First-principles data

Compound  Space group  Functional  Result
CsNbWO6  Cc  r2SCAN meta-GGA  hydrostatic piezoelectric strain constant 23.0 pC/N; maximum shear piezoelectric coefficient 104.6 pC/N; highest piezoelectric coupling k² for thickness-shear vibration 44.0 %
LiZnAlS₃  #9  r2SCAN meta-GGA  hydrostatic piezoelectric strain constant 0.5 pC/N; maximum shear piezoelectric coefficient 6.0 pC/N; highest piezoelectric coupling k² for thickness-shear vibration 1.6 %; sensor FOM (clamped thin film) 4.0 GV/m
NaMg₂AlSe₄  #31  r2SCAN meta-GGA  hydrostatic piezoelectric strain constant 1.6 pC/N; minimum principal piezoelectric strain coefficient for a field along the polar axis -9.0 pC/N; maximum shear piezoelectric coefficient 18.7 pC/N; highest piezoelectric coupling k² for thickness-shear vibration 8.4 %
LiCaMgAlS₄  #7  r2SCAN meta-GGA  hydrostatic piezoelectric strain constant 15.0 pC/N; maximum shear piezoelectric coefficient 63.9 pC/N; highest piezoelectric coupling k² for thickness-shear vibration 36.5 %